DFT results

formula; space group; system; functional; remark; result
otherwise H-covered 4H-SiC(000-1) with bilayer steps; -; reaction F* + H* → HF(g) (recombinative desorption) at an atom of a step's edge and the lower terrace's nearest (Si-F and C-H), 2.62 nm² cell; r2SCAN+rVV10; "this method missed its lab check on barriers; a state with two lone dangling bonds may have a lower, spin-polarized form; the saddle may be that of another motion"; "reaction barrier 4.78 eV; energy barrier of the reverse surface reaction, from adsorbed products 0.03 eV; overall reaction barrier, maximum energy rise from any state to a subsequent state, including product desorption 5.08 eV"
amorphous Ga-Zn oxide (Ga:Zn = 1:2); -; O atom (bonded to 2 Ga and 2 Zn at 1.89 to 2.25 Å), defect-free, quenched sample 2; r2SCAN with semicore states; "such values missed their lab check; a learned potential made the glass; the sign means little, as η is near 1"; nuclear quadrupole coupling constant C_Q of ¹⁷O -3.35 MHz
diamond (C); -; substitutional Sb atom (SbC), overall spin moment 0 μB when the defect charge is +1, 1 μB when it is 0; DD-r2SCAN; such values missed their lab check; "ΔE_rel at q = +1, initial geometry q = 0 0.25 eV; S (q = +1, from the q = 0 geometry) 6.4; ħω_eff, charge state q = +1, along the +1/0 configuration coordinate 40 meV; ΔE_rel at q = 0, initial geometry q = +1 0.10 eV; S (q = 0, from the q = +1 geometry) 3.2; ħω_eff, charge state q = 0, along the +1/0 configuration coordinate 31 meV"
Hf_Nb at the 180° (11-20) DW in R3c-LiNbO3; -; Y-type wall, q = -1, defect at (0, 0, 0) in the rhombohedral cell of the paraelectric parent, 82 Å² of wall per defect; LDA on r2SCAN+rVV10 geometries; not checked against measurements; energy barrier for moving the defect-free domain wall over the same wall area 0.141 eV
free-standing GeO2 in the rutile structure (P42/mnm, (110) slab, thickness = 6 cation layers); -; no adsorbates; PBEsol on r2SCAN+rVV10 geometries; not checked against measurements; "surface formation energy (mean of both faces) 1.0 J/m2; energy relative to bulk rutile (P42/mnm) 191.3 meV per cation; absolute vacuum-level difference between the two surfaces 0.00 eV"
P substituting for Al at the Σ3 (111)[1-10] symmetric tilt grain boundary in CsCl-type RhAl; -; one solute atom per 0.61 nm²; r2SCAN; not checked against measurements; ΔE_seg for the lowest-energy segregation site, bulk RhAl substitutional reference (negative = attractive) -1.44 eV
erbium-doped wurtzite GaN (25% of cation sites); -; zero stress, one Ga36Er12N48 special quasirandom structure (SQS); HSE06; not checked against measurements; "a-axis lattice parameter 3.341 Å; lattice constant c 5.273 Å"
the gas-phase dissociative ionization e⁻ + GeMe2Br2 → GeMe2Br⁺ + Br + 2 e⁻; -; -; B2GP-PLYP-D3(BJ)//ωB97X-D3(BJ); not checked against measurements; thermochemical threshold Eth(0 K) 10.47 eV
gas-phase reaction BeBr2 → BeBr + Br; -; -; a collision-limit estimate on PBE0-D3(BJ); not checked against measurements; "maximum possible log10 k∞ at 200 °C, k∞ in s⁻¹ -34.0; maximum possible log10 k∞ at 300 °C, k∞ in s⁻¹ -25.2; maximum possible log10 k∞ at 400 °C, k∞ in s⁻¹ -19.1"
gas-phase dissociative electron attachment e⁻ + AlMe2(NHMe) → AlMe2 + NHMe⁻; -; -; CCSD(T)//ωB97X-D3(BJ); not checked against measurements; thermochemical threshold Eth(0 K) 3.97 eV
the Li-rich antiphase boundary on (1 0 0) with displacement vector 1/2[1 -1 0] in L12 Al3Li; -; -; r2SCAN + Landauer transport; this method missed its lab check on pure metals' clean boundaries; "area-normalized resistance 0.455 fΩ m²; mean electron reflectivity 29.4 %; Landauer–Büttiker conductance per unit area 0.6476 ×10¹⁵ S/m²"
WAlB MAB phase; -; -; RPBE; not checked against measurements; "ρλ along the a axis at constant λ 14.2 ×10⁻¹⁶ Ω m²; (ρ₀λ)_b, constant mean free path 52.3 ×10⁻¹⁶ Ω m²; (ρ₀λ)_c, constant mean free path 23.6 ×10⁻¹⁶ Ω m²; directionally averaged resistivity–mean free path product, constant-λ approximation 22.7 ×10⁻¹⁶ Ω m²"
GaN; -; As-vacancy pair (AsN–VN), charge 0, spin 1/2, about Cs symmetry, nucleus: Ga with 4 N at 1.92 to 1.94 Å, 6.19 Å from the atom with the most spin; PBEsol on HSE06 geometries; -; "⁶⁹Ga quadrupolar coupling constant CQ 3.59 MHz; spin-up minus spin-down electron count in the atom's Voronoi cell 0.011 electrons"
LaNi2Sn2; I4/mmm; at the r2SCAN equilibrium geometry; PBEsol; -; "ρλ along the a axis at constant λ 13.4 ×10⁻¹⁶ Ω m²; (ρ₀λ)_c, constant mean free path 10.2 ×10⁻¹⁶ Ω m²; ρλ (constant λ, from direction-averaged σ) 12.1 ×10⁻¹⁶ Ω m²"
a-InGaZnO4 model prepared by cooling at 3 K/ps; -; "Zn atom (bonded to 5 O; 3.52 Å from the defect) at interstitial H (charge -1; as a hydroxyl; nearest metals Ga at 2.4 Å, Ga at 2.5 Å, Zn at 2.5 Å, Ga at 2.6 Å and In at 2.7 Å)"; r2SCAN; "not checked against measurements; a learned potential made the glass; metals trap two of the electrons, and in HSE06 such forms are almost never as stable as charge +1; includes a lasting rearrangement of the glass; without the cell's charged background, about 0.2 eV higher per unit of positive charge; with the core hole its sign may differ"; "Zn 1s XPS binding energy shift (initial-state approximation) referenced to the mean of all Zn sites in the defect-free film -0.01 eV; Zn 1s binding energy shift without final-state effects, relative to the same atom in the absence of the defect -0.19 eV"
amorphous 1:3:6 indium-gallium-zinc oxide; -; "Zn atom (bonded to 4 O; 3.03 Å from the defect) at an O vacancy (charge +2; the missing O was bonded to 2 Ga and 1 Zn; nearest metals Ga at 1.8 Å, Zn at 2.0 Å, Ga at 2.7 Å, Zn at 3.0 Å and Zn at 3.5 Å)"; HSE06 on r2SCAN geometries; "such values missed their lab check; a learned potential made the glass; includes a lasting rearrangement of the glass; the sign means little, as η is near 1"; C_Q(⁶⁷Zn) -20.7 MHz
Σ3 (112)[1-10] symmetric tilt CSL boundary in CsCl-type IrAl with Ir substituted by W; -; site of lowest segregation energy, one solute atom per 0.88 nm²; r2SCAN; -; "smallest W-Al spacing around the W solute 2.57 Å; smallest W-Ir spacing around the W solute 2.99 Å; q_Bader of the W solute -2.18 e; Hirshfeld magnetic moment of the W solute 0.00 μB; V_Voronoi of the W solute 14.3 Å³"
bismuth impurity occupying the lead site at a head-to-tail 90° domain wall parallel to (101) in the tetragonal phase of PbTiO3; -; charge state +1, defect at fractional coordinates (0, 0, 0) of the nonpolar parent cell, one defect per 89 Å² of domain wall; r2SCAN on r2SCAN+rVV10 geometries; "not checked against measurements; the periodic cell distorts the wall's potential step; uncorrected for its images' field, which can attract the wall; a lower bound"; "overall DW propagation barrier across the defect site (easier direction) 0.285 eV; highest overall energy barrier for domain-wall motion past the defect in the harder direction 0.363 eV"
isolated Sr⁰–Sb⁰ atom pair; -; lowest electronic state found, classical scattering, repulsive part of the potential, vs. center-of-mass energy; scalar-relativistic r2SCAN; not checked against measurements; "transport cross-section σtr at E = 100 eV 5.56 Å²; transport cross-section σtr at E = 300 eV 3.39 Å²; transport cross-section σtr at E = 1000 eV 1.85 Å²; transport cross-section σtr at E = 3000 eV 0.978 Å²"
zinc-blende-type Ga0.75Sc0.25N alloyed with Gd at a cation fraction of 8.33%; -; zero stress, one Ga32Sc12Gd4N48 special quasirandom structure (SQS); LDA; not checked against measurements; total energy difference with respect to the wurtzite phase 63.2 meV per formula unit
2 H added to a Ga vacancy near the interface of a-Al2O3 deposited on a-InGa3Zn2O8; -; within non-crystalline InGa3Zn2O8, 2.2 Å from interface no. 1; HISS; "one site in one model; includes a wider rearrangement of the stack; not checked against measurements"; "total binding energy with respect to 2 isolated H atoms (positive = stable), with the charge state held at +2 9.69 eV; total binding energy with respect to 2 isolated H atoms (positive = stable), with the charge state held at +1 9.18 eV; total binding energy with respect to 2 isolated H atoms (positive = stable), with the charge state held at 0 7.96 eV; total binding energy with respect to 2 isolated H atoms (positive = stable), with the charge state held at -1 8.97 eV; Eb relative to 2 free H atoms (positive if bound), EF at midgap of a-InGa3Zn2O8 8.88 eV"
tetragonal PbTiO3; P4mm; Na interstitial (Na_i); r2SCAN; -; r_min(Na–O), charge state q = +1 2.19 Å
parallel bilayer of H-WTe2 on H-MoTe2 in AbA CaC stacking; -; stacking written from the bottom layer up, anion sites capitalized, lattice mismatch fully accommodated by strain; HSE06-D3(BJ) on r2SCAN+rVV10 geometries; not checked against measurements; out-of-plane potential difference (top minus bottom, in vacuum) 79.9 mV
the reaction NH3* + Cl* → NH2* + HCl* on Hf/N-terminated HfN(100); -; -; rev-vdW-DF2; "this method missed its lab check; the program warned about an electronic state; freeing the products takes more than this barrier; a lower minimum lies just before the saddle; a reactant or product has no intact minimum"; activation energy Ea (reference: reactants adsorbed separately) 1.96 eV